1. zincblende CuBr: r2SCAN+rVV10 D_calc 5.38 g/cm3, decomposition energy (negative if stable) 52 meV/atom, cohesive energy of the solid 3.11 eV atom⁻¹; vs expt.: density 5 g/cm³, cohesive energy 132.8 kcal/mol
2. orthorhombic Zr2NbC3 (Immm), isolated Cu impurity: r2SCAN Cu solution enthalpy 2.67 eV, Cu solution enthalpy at saturation 2.67 eV, misfit volume of Cu 9.0 Å³, heat of solution at saturation minus that from the element 0.00 eV
3. rhombohedral CsY3Sb2Te2 (R-3m): r2SCAN+rVV10 compression modulus 44 GPa
4. cubic Ta3RuSn2C (Fd-3m): PBEsol magnetization M 0.00 Bohr magnetons per atom
5. cubic Sr3In (Fm-3m): r2SCAN compression modulus 19 GPa
6. cubic Sc4Pt12B (Im-3m): r2SCAN ΔEf -1.11 eV atom⁻¹
7. Hf6W3Mo2Re6Zn (C2): r2SCAN G-modulus 86 GPa, modulus of elasticity 230 GPa
8. tetragonal V10Re3Fe3Sb2 (I4/mmm): r2SCAN mean atomic volume 14.9 A^3/atom
9. tetragonal HgCd3Ge2Si2P8 (P-4): r2SCAN G-modulus 41 GPa, modulus of elasticity 105 GPa
10. monoclinic HfNbO4 (C2/m): r2SCAN magnetization M 0.00 Bohr magnetons per atom
11. orthorhombic TeSeO4 (Pmc21): r2SCAN magnetization M 0.00 Bohr magnetons per atom
12. TaGe2 (P6222): PBEsol ΔEf -0.32 eV atom⁻¹
13. monoclinic NiMo2O7 (P21): r2SCAN+U G-modulus 18 GPa, modulus of elasticity 45 GPa
14. monoclinic Cu2Hg2Be3SiTe8 (C2): r2SCAN compression modulus 52 GPa
15. rhombohedral Bi6VO12 (R-3): r2SCAN D_calc 8.90 g/cm3, decomposition energy (negative if stable) 103 meV/atom, cohesive energy of the solid 4.19 eV atom⁻¹, density of states at the Fermi level 0.43 per eV per atom
16. cubic Lu2ZnSe4 (Fd-3m), (111) facet, slab: large: the study of adsorption in HSE06+D4 (starting from r2SCAN's structures) adsorption energy E_ads of CO calculated using HSE06 with the D4 dispersion correction -0.75 eV
17. orthorhombic Mg2Ti5ReN8 (Immm): r2SCAN G-modulus 180 GPa, modulus of elasticity 440 GPa
18. Cu2ZnSiS4 (I-42m): r2SCAN+rVV10 magnetization M 0.00 Bohr magnetons per atom
19. hexagonal GaVO3 (P63/mmc): r2SCAN+U mean atomic volume 10.4 A^3/atom
20. TlGaTe2 (C2/c): HSE06 ΔEf -0.45 eV atom⁻¹
21. cubic Co5Cu3Al8 (Pm-3m): r2SCAN compression modulus 156 GPa
22. monoclinic Cu6PtO8 (P2/m): r2SCAN D_calc 6.38 g/cm3, decomposition energy (negative if stable) 62 meV/atom, cohesive energy of the solid 4.13 eV atom⁻¹, density of states at the Fermi level 0.17 per eV per atom
23. monoclinic Cu16SnSi7O24 (Pm): B3LYP magnetization M 0.00 Bohr magnetons per atom
24. rhombohedral NaCa3Zr4N8 (R-3m): r2SCAN ΔEf -1.56 eV atom⁻¹